compound & system & theory & remark & Cl 2p3/2 binding energy shift relative to Cl bonded to Hf in gas-phase HfCl4 [eV] \\
\hline
(101) surface of α-cristobalite SiO2 with a single-silanol density of 4.9 nm⁻² & Cl atom (in Cl3HfMgO; bonded to Hf) of the adsorbed product of the step Mg-O-H* + HfCl4 → Mg-O-HfCl3* + HCl (earlier: MgCp2 binds at O-H and loses Cp as CpH, then H2O replaces the grafted group's Cp with OH, releasing CpH), surface coverage 0.61 nm⁻² & PBEsol ΔSCF on r2SCAN+rVV10 geometries & not checked against measurements; the product may have lower forms & -1.27 \\